DFT results

Task: estimate the r²SCAN+U+rVV10 result for triclinic Sn2MnBaBr8 (P-1).
Answer: magnitude of the Mn spin magnetic moment with spin-orbit coupling 4.53 Bohr magnetons

Q: What does r²SCAN+rVV10 give for orthorhombic AmCoFrSe3 (Cmcm)?
A: The magnitude of the Co spin magnetic moment with spin-orbit coupling is 2.32 Bohr magnetons, the magnitude of the Am spin magnetic moment with spin-orbit coupling is 5.68 Bohr magnetons and the magnitude of the Se spin magnetic moment with spin-orbit coupling is 0.14 Bohr magnetons.